Ga7AlAs8 [F-43m], Ir on Al's site, an ordered alloy by r²SCAN → Bader charge on Ir for defect charge state q = +2 -0.22 e, Bader charge on Ir for defect charge state q = +1 -0.24 e, Bader charge on Ir for defect charge state q = 0 -0.30 e, Bader charge on Ir for defect charge state q = -2 -0.39 e